Hf3Ru4Ge (Pmmm) by DFT-r2SCAN → bulk modulus B_0 216 GPa